Simulation summary

1. orthorhombic Pd9AlIn2 (Immm, orthorhombic): vdW-DF-cx (remark: doubtful: it includes the strain energy of another functional's geometry) energy of mixing ΔE_mix (reference states: Pd3In and Pd3Al, both in space group I4/mmm) 0.665 meV/atom